Formula & System & Method & Remark & Result \\
\hline
clean (110) facet of W & reaction Mo(cht)(CO)3 → C10H7MoO3* + H* (by C-H scission; Mo(cht)(CO)3 = tricarbonyl(cycloheptatriene)molybdenum) at a full inhibitor layer of bis(dimethylamino)dimethylsilane (bound by SiMe2(NMe2)2 → SiC4H12N* + C2H6N*; 1.3 per nm²), cell footprint 1.48 nm², gas pressure set to 10 Pa & transition-state theory on optB88-vdW//r2SCAN+rVV10 & not checked against measurements; from a constrained structure, not a true saddle; the inhibitors move aside, over an unknown barrier; the top may be a constrained point on the way into the layer; with estimated vibrations & log10 of the site-normalized net reaction rate in s⁻¹ at 150 °C, with competing channels neglected -13.7; log10 of the site-normalized net reaction rate in s⁻¹ at 250 °C, with competing channels neglected -12.1; log10 of the site-normalized net reaction rate in s⁻¹ at 350 °C, with competing channels neglected -10.9 \\
amorphous Al$_{2}$O$_{3}$ film surface with an areal OH density of 7.2/nm² & reaction [C4H9O3P]H* + MoO2Cl2 → [C4H9O3P]MoOCl2(OH)* at a full inhibitor layer of butylphosphonic acid (bound by BuPO3H2 + OH* → PC4H10O3* + H2O; 5.4 per nm²), cell footprint 1.11 nm², gas pressure set to 10 Pa & transition-state theory on ωB97M-V//r2SCAN+rVV10 & not checked against measurements; an unconfirmed saddle; one patch of a glass that a learned potential made; the product can fall back, so it assumes a further step that takes 1 s; the reference layer relaxed to a lower form; the slab has a lower form; with estimated vibrations & log10 of the site-normalized net reaction rate in s⁻¹ at 250 °C, with competing channels neglected -14.1; log10 of the site-normalized net reaction rate in s⁻¹ at 400 °C, with competing channels neglected -14.0; log10 of the site-normalized net reaction rate in s⁻¹ at 550 °C, with competing channels neglected -13.9 \\
amorphous HfO$_{2}$ film surface with an areal OH density of 6.7/nm² & reaction OH* + toluidine → C7H8N* + H2O (toluidine = p-toluidine), cell footprint 1.19 nm², gas pressure set to 10 Pa & transition-state theory on HSE06-D3(BJ)//r2SCAN+rVV10 & r2SCAN+rVV10 missed its lab check on sticking probabilities; one patch of a glass that a learned potential made; with estimated vibrations & log10 of the site-normalized net reaction rate in s⁻¹ at 150 °C, with competing channels neglected -5.9; log10 of the site-normalized net reaction rate in s⁻¹ at 250 °C, with competing channels neglected -1.7; log10 of the site-normalized net reaction rate in s⁻¹ at 350 °C, with competing channels neglected -0.5; log10 of the site-normalized net reaction rate in s⁻¹ at 450 °C, with competing channels neglected -0.2 \\
amorphous TiO$_{2}$ film surface with an areal OH density of 4.1/nm² & reaction Ru(tmm)(CO)3 → Ru(tmm)(CO)2* + CO (Ru(tmm)(CO)3 = tricarbonyl(trimethylenemethane)ruthenium), cell footprint 1.46 nm², gas pressure set to 10 Pa & transition-state theory on r2SCAN+rVV10 & this method missed its lab check on sticking probabilities; a lower path may exist; one patch of a glass that a learned potential made; with estimated vibrations & log10 of the site-normalized net reaction rate in s⁻¹ at 150 °C, with competing channels neglected -13.1; log10 of the site-normalized net reaction rate in s⁻¹ at 250 °C, with competing channels neglected -10.8; log10 of the site-normalized net reaction rate in s⁻¹ at 350 °C, with competing channels neglected -9.2; log10 of the site-normalized net reaction rate in s⁻¹ at 450 °C, with competing channels neglected -8.0 \\
SiOCH, modeled as methylated amorphous SiO$_{2}$ with 2.8 Si-CH$_{3}$ and 1.4 OH per nm² & reaction C5H9O2* + H2 → tBuCOOH + H* at a full inhibitor layer of pivalic acid (bound by tBuCOOH + OH* → C5H9O2* + H2O; 0.7 per nm²), cell footprint 1.45 nm², gas pressure set to 10 Pa & transition-state theory on rev-vdW-DF2//r2SCAN+rVV10 & r2SCAN+rVV10 missed its lab check on layers' densities and losses; one patch of a glass that a learned potential made; the slab may have a lower form & log10 of the site-normalized net reaction rate in s⁻¹ at 150 °C, with competing channels neglected -17.9; log10 of the site-normalized net reaction rate in s⁻¹ at 250 °C, with competing channels neglected -14.0; log10 of the site-normalized net reaction rate in s⁻¹ at 350 °C, with competing channels neglected -11.4; log10 of the site-normalized net reaction rate in s⁻¹ at 450 °C, with competing channels neglected -9.6 \\
a-WO$_{3}$ with 4.1 OH/nm² (W native oxide model) & reaction H2 → H* + H*, cell footprint 1.46 nm², gas pressure set to 10 Pa & transition-state theory on r2SCAN+rVV10 & this method missed its lab check on barriers; one patch of a glass that a learned potential made; the product can fall back, so it assumes a further step that takes 1 s; with estimated vibrations & log10 of the site-normalized net reaction rate in s⁻¹ at 150 °C, with competing channels neglected -22.4; log10 of the site-normalized net reaction rate in s⁻¹ at 250 °C, with competing channels neglected -20.0; log10 of the site-normalized net reaction rate in s⁻¹ at 350 °C, with competing channels neglected -18.5; log10 of the site-normalized net reaction rate in s⁻¹ at 450 °C, with competing channels neglected -17.3 \\
clean (0001) facet of Ru & reaction Ru(tmm)(CO)3 → Ru(tmm)(CO)2* + CO* (Ru(tmm)(CO)3 = tricarbonyl(trimethylenemethane)ruthenium) at a full inhibitor layer of methanethiol (bound by MeSH → CH3S* + ½ H2; 6.3 per nm²), less one molecule per cell,, cell footprint 1.57 nm², gas pressure set to 10 Pa & transition-state theory on optB88-vdW//r2SCAN+rVV10 & not checked against measurements; a spectator ligand has slipped on or left its metal; from a constrained structure, not a true saddle; the inhibitors move aside, over an unknown barrier; the top may be a constrained point on the way into the layer; with estimated vibrations & log10 of the site-normalized net reaction rate in s⁻¹ at 150 °C, with competing channels neglected -12.3; log10 of the site-normalized net reaction rate in s⁻¹ at 250 °C, with competing channels neglected -10.3; log10 of the site-normalized net reaction rate in s⁻¹ at 350 °C, with competing channels neglected -8.8 \\
clean (111) facet of Cu & reaction Hf(OiPr)4 → C12H27HfO4* + H* (by C-H scission; Hf(OiPr)4 = tetraisopropoxohafnium), cell footprint 1.48 nm², gas pressure set to 10 Pa & transition-state theory on optB88-vdW//r2SCAN+rVV10 & r2SCAN+rVV10 missed its lab check on sticking probabilities; assumes that the H is carried off; with estimated vibrations & log10 of the site-normalized net reaction rate in s⁻¹ at 150 °C, with competing channels neglected 0.5; log10 of the site-normalized net reaction rate in s⁻¹ at 250 °C, with competing channels neglected 2.5; log10 of the site-normalized net reaction rate in s⁻¹ at 350 °C, with competing channels neglected 1.9; log10 of the site-normalized net reaction rate in s⁻¹ at 450 °C, with competing channels neglected 1.1 \\